First-principles data

When EuMnI4 [P2/m] is calculated with r2SCAN+U+rVV10, the hole density-of-states effective mass is 11 m₀, the effective DOS Nv (T = 300 K) is 9e+20 cm^-3 and the separation of the two highest valence bands in the VBM spin channel is 0.00 eV.

When AlSb2Te2BrCl4 [C2/c] is calculated with r2SCAN+rVV10, the hole density-of-states effective mass is 1.4 m₀, the effective DOS Nv (T = 300 K) is 4.1e+19 cm^-3 and the energy spacing of the two uppermost valence bands is 0.42 eV.